First-principles data

crystal & case & method & remark & result \\
\hline
Ir(211) with adsorbed CCHCHCH(C)O & - & rev-vdW-DF2 & - & Bader net charge Q$_{ads}$ -1.06 e; ΔΦ upon adsorption (1 adsorbate per 1.09 nm²) -0.41 eV; highest harmonic vibrational frequency of the adsorbate 2997 cm⁻¹ \\
Rh(hfac) adsorbed on Rh(211) & hfac: hexafluoroacetylacetonate & rev-vdW-DF2 & - & Bader net charge Q$_{ads}$ -0.51 e; ΔΦ upon adsorption (1 adsorbate per 1.78 nm²) 0.20 eV; highest harmonic vibrational frequency of the adsorbate 3093 cm⁻¹ \\
Ru(10$\bar{1}$5) with adsorbed CHCHCC & - & rev-vdW-DF2 & - & Bader net charge Q$_{ads}$ -1.01 e; ΔΦ upon adsorption (1 adsorbate per 1.35 nm²) -0.22 eV; highest harmonic vibrational frequency of the adsorbate 2998 cm⁻¹ \\
Ti(N(CH3)2)Cl2 adsorbed on Si-terminated C54-TiSi2(111) precovered with 17.6 Si per nm² & 1.36 nm² cell & rev-vdW-DF2 & the surface itself rearranges; the layer rearranges into a lower form than its reference; the layer has a lower arrangement that the search missed; the search may have missed a lower arrangement of the layer & Bader net charge Q$_{ads}$ -0.26 e; ΔWF on adsorption 0.01 eV; highest harmonic vibrational frequency of the adsorbate 3051 cm⁻¹ \\
iPrOH adsorbed on amorphous SiO2 with 4.1 OH per nm² & coverage 0.69 per nm², intact & r2SCAN+rVV10 & one small patch, and a learned potential made the glass; the surface is metastable, as it has a lower form & sum of the net atomic Bader charges over the adsorbate 0.05 e; E$_{vac}$(after adsorption) − E$_{vac}$(before adsorption) -0.15 eV \\
SiH2Cl2 adsorbed on bare α-Al2O3(0001) & coverage 0.73 per nm², intact & r2SCAN+rVV10 & at best metastable, as a reacted form is lower in r2SCAN+rVV10 & sum of the net atomic Bader charges over the adsorbate -0.01 e; E$_{vac}$(after adsorption) − E$_{vac}$(before adsorption) -0.49 eV \\
HCOO adsorbed on Mo(110) precovered with 6.2 O per nm² & 1.12 nm² cell & rev-vdW-DF2 & - & Bader net charge Q$_{ads}$ -0.67 e; ΔWF on adsorption -0.33 eV; highest harmonic vibrational frequency of the adsorbate 2996 cm⁻¹ \\
EtOH adsorbed on Si(100)-(2×1), with one Cl on each dimer atom & coverage 0.85 per nm², intact & r2SCAN+rVV10 & - & sum of the net atomic Bader charges over the adsorbate 0.00 e; E$_{vac}$(after adsorption) − E$_{vac}$(before adsorption) 0.31 eV \\
atomic O adsorbed on Al/Ni-terminated NiAl(110) precovered with 4.3 CO per nm² & 0.94 nm² cell & rev-vdW-DF2 & - & Bader net charge Q$_{ads}$ -1.53 e; ΔWF on adsorption 0.07 eV; highest harmonic vibrational frequency of the adsorbate 514 cm⁻¹ \\
MeSO3H adsorbed on hydroxylated monoclinic HfO2(-111), with 2.3 terminal OH and 2.3 bridging OH per nm² & coverage 0.76 per nm², intact & r2SCAN+rVV10 & at best metastable, as a reacted form is lower in r2SCAN+rVV10 & sum of the net atomic Bader charges over the adsorbate 0.02 e; E$_{vac}$(after adsorption) − E$_{vac}$(before adsorption) -0.97 eV \\
Si-terminated MoSi$_2$(10$\bar{1}$1) slab (hexagonal bulk structure) with SiHOH adsorbed & - & rev-vdW-DF2 & - & Bader net charge Q$_{ads}$ -0.41 e; ΔΦ upon adsorption (1 adsorbate per 1.07 nm²) -0.39 eV; highest harmonic vibrational frequency of the adsorbate 3512 cm⁻¹ \\
PO adsorbed on Al-terminated Al3Ta(110) & - & rev-vdW-DF2 & - & Bader net charge Q$_{ads}$ -1.73 e; ΔΦ upon adsorption (1 adsorbate per 1.4 nm²) 0.43 eV; highest harmonic vibrational frequency of the adsorbate 691 cm⁻¹ \\